Calculated properties

crystal & space group & system & functional & remark & result \\
\hline
Nb2VC2 & C2/m & - & PET-MAD-S 1.6 (machine-learned potential) & - & lowest q = 0 optical phonon frequency ν_opt (minus sign if imaginary) 159.0 cm⁻¹ \\
ZrPd2O6 & P-31m & palladium-site silver (Ag(Pd)), substituted fraction x = 1/6 & GGA-PBEsol & - & ΔE_sub 2.40 eV \\
K2MnI6 & Fm-3m & - & PBEsol+DMFT & - & long-time d-shell moment in the paramagnet (maximum over sites) 3.770 μB; largest instantaneous d-shell magnetic moment 3.936 μB \\
SrYAuS3 & P21/m & - & PET-OMAD-S (machine-learned potential) & - & V/N 22.7 Å³ per atom \\
Hf2ZrPd9 & P4/mmm & neutral palladium-site vacancy (V(Pd)) (site 2 of 4), supercell of 24 atoms & GGA-PBEsol & doubtful: the average over energy may be far from the value at the Fermi level itself, and can even change the other way & DOS within ~0.4 eV of EF 0.506 states/eV per atom \\
Sr2MnRh4Sb3 & P-4m2 & - & GGA-PBEsol & not the ground state & DOS within ~0.4 eV of EF 0.662 states/eV per atom; electron spin polarization in an energy window around EF -3.59 %; arithmetic mean of the Voigt and Reuss shear moduli 36.03 GPa; Hill Young's modulus EH 97.25 GPa; elastic stiffness coefficient c11 138.0 GPa; elastic stiffness coefficient c12 76.76 GPa \\
δ-Pd2Al3 & - & aluminum-site iron (Fe(Al)) (11-fold site), substituted fraction x = 1/18 & GGA-PBEsol & - & DOS within ~0.4 eV of EF 0.346 states/eV per atom; electron spin polarization in an energy window around EF -20.33 %; total spin magnetic moment of the cell 3.361 μB; maximum local spin moment 3.046 μB \\
AgCuGa & P-6m2 & Zn substituting for Ga, 1 in 12 & r²SCAN & - & unit-cell parameter a 4.295 Å; lattice parameter c 2.770 Å; average distance from the dopant site to its 11 nearest neighbors 2.713 Å; ΔV_atom/V_atom -0.621 % \\